formula & space group & case & functional & remark & result \\
\hline
SrSn$_3$ & #221 & using the SrPb$_3$ cell parameters & DFT-PBEsol & doubtful & N(E) within ~0.2 eV of E$_F$ 0.384 states/eV per atom; ⟨v$_F$⟩ 4.626 10⁵ m/s \\
Pt3PdGeSi3 & Pm & at 16 GPa & TPSS & - & N(E) within ~0.2 eV of E$_F$ 0.218 states/eV per atom \\
ordered W$_{0.8}$Mo$_{0.2}$N & #8 & pressurized to 12 GPa & DFT-PBE & - & N(E) within ~0.2 eV of E$_F$ 0.522 states/eV per atom \\
RuNiAl$_2$ & #123 & biaxial ε$_∥$ = -1%, (110) plane & DFT-PBE & - & N(E) within ~0.2 eV of E$_F$ 0.348 states/eV per atom; ⟨v$_F$⟩ 5.342 10⁵ m/s \\
Ca$_3$Ga & #225 & - & r2SCAN+D4 & - & N(E) within ~0.2 eV of E$_F$ 0.678 states/eV per atom; ⟨v$_F$⟩ 3.895 10⁵ m/s \\
Ti$_2$NbVN$_4$ & #12 & biaxial ε$_∥$ = -0.8%, (100) plane & DFT-PBEsol & - & N(E) within ~0.2 eV of E$_F$ 0.471 states/eV per atom; E(ε) − E(0) 1.977 meV per atom; mean biaxial stress (tension positive) -4.278 GPa \\
Ge$_2$TiO$_6$ & #139 & - & DFT-PBE & doubtful & N(E) within ~0.2 eV of E$_F$ 0.057 states/eV per atom \\
hcp palladium & - & - & PW91 & doubtful: the average over energy may be far from the value at the Fermi level itself, and can even change the other way & N(E) within ~0.2 eV of E$_F$ 2.388 states/eV per atom \\
Hf$_4$N$_3$ & #139 & biaxial ε$_∥$ = -0.5%, (001) plane & DFT-r2SCAN & - & N(E) within ~0.2 eV of E$_F$ 0.409 states/eV per atom; E(ε) − E(0) 0.999 meV per atom; mean biaxial stress (tension positive) -2.475 GPa \\
LaAu$_2$ & #74 & - & SCAN & - & N(E) within ~0.2 eV of E$_F$ 0.719 states/eV per atom \\
V2AlC MAX phase & P63/mmc & +2.4% uniaxial strain along [11-20], other dimensions held & LAK & - & N(E) within ~0.2 eV of E$_F$ 0.547 states/eV per atom \\
NbSbCl & #156 & - & TPSS & - & N(E) within ~0.2 eV of E$_F$ 0.521 states/eV per atom; ⟨v$_F$⟩ 4.305 10⁵ m/s \\
zirconium monosulfide & #129 & biaxial ε$_∥$ = -1.5%, (001) plane & rev-vdW-DF2 & - & N(E) within ~0.2 eV of E$_F$ 0.683 states/eV per atom; E(ε) − E(0) 7.993 meV per atom; mean biaxial stress (tension positive) -4.129 GPa \\
Ta$_2$Ag & #140 & - & WC & - & N(E) within ~0.2 eV of E$_F$ 0.794 states/eV per atom \\
TiMoCN & P3m1 & -0.5% uniaxial strain along [0001] & DFT-PBEsol & - & N(E) within ~0.2 eV of E$_F$ 0.874 states/eV per atom; ⟨v$_F$⟩ 2.622 10⁵ m/s; E(ε) − E(0) 0.289 meV per atom; longitudinal stress in uniaxial tension (+) or compression (−) -2.068 GPa \\
TiTaRu$_2$ & #123 & biaxial ε$_∥$ = -1%, (001) plane & DFT-PBEsol & doubtful: the average over energy may be far from the value at the Fermi level itself, and can even change the other way & N(E) within ~0.2 eV of E$_F$ 0.762 states/eV per atom \\
In$_2$NP & #160 & - & LAK & - & N(E) within ~0.2 eV of E$_F$ 0.076 states/eV per atom \\
antiperovskite Sc$_3$SnC & - & - & DFT-r2SCAN & - & N(E) within ~0.2 eV of E$_F$ 0.479 states/eV per atom; Voigt–Reuss–Hill shear modulus 87.26 GPa; Hill-averaged Young's modulus 206.7 GPa; C11 235.7 GPa; C12 45.87 GPa; C44 82.49 GPa \\
TaSnS4 & Cmmm & - & PW91 & - & N(E) within ~0.2 eV of E$_F$ 0.320 states/eV per atom \\
PtCuSn$_2$ & #164 & biaxial ε$_∥$ = +1%, (0001) plane & DFT (LDA) & - & N(E) within ~0.2 eV of E$_F$ 0.359 states/eV per atom; ⟨v$_F$⟩ 9.422 10⁵ m/s; E(ε) − E(0) 2.057 meV per atom; mean biaxial stress (tension positive) 1.800 GPa \\
B2 TiRu & #221 & - & LDA+SOC & - & N(E) within ~0.2 eV of E$_F$ 0.262 states/eV per atom; ⟨v$_F$⟩ 7.094 10⁵ m/s \\
CoPt$_2$NiGe$_4$ & #6 & ε_[100] = +1.6%, uniaxial & LAK & - & N(E) within ~0.2 eV of E$_F$ 0.325 states/eV per atom \\
V$_3$Mn$_3$Si$_2$ & #6 & - & DFT-PBE & - & N(E) within ~0.2 eV of E$_F$ 0.854 states/eV per atom \\
CaV$_2$As$_2$ & #164 & biaxial ε$_∥$ = +1.5%, (0001) plane & DFT-PBE & - & N(E) within ~0.2 eV of E$_F$ 0.506 states/eV per atom; E(ε) − E(0) 4.889 meV per atom; mean biaxial stress (tension positive) 2.656 GPa \\